Simulation summary

MgSiF6 in R-3 by r²SCAN → ΔH_f -3.61 eV atom⁻¹